Calculated properties

CdMn2Br6, neutral bromine vacancy in a sheet, simulation box of 36 atoms; DFT (r2SCAN); electron affinity 3.61 eV